gaseous Mn(allyl) (name: (allyl)manganese) was studied in ωB97M-V//ωB97X-D3(BJ), where its Mn(4s) character of the hole left by vertical ionisation equals 81 %, its C(2p) character of the hole left by vertical ionisation equals 8 %, its fraction of the vertically ionized orbital outside the occupied free-atom shells equals 7 % and its RMS radius of the orbital vacated by vertical ionization equals 1.9 Å.